First-principles data

AgPt3Sr2Ge4 (P-4m2, tetragonal) / r2SCAN / ħω_p 4.48 eV / rms band velocity at the Fermi level 5.98 ×10⁵ m/s / resistivity–mean free path product (ρλ) 15.3 ×10⁻¹⁶ Ω m² / lowest Drude plasma frequency 2.75 eV / largest intraband plasma frequency 5.14 eV / ρλ along the most favorable axis 11.7 ×10⁻¹⁶ Ω m²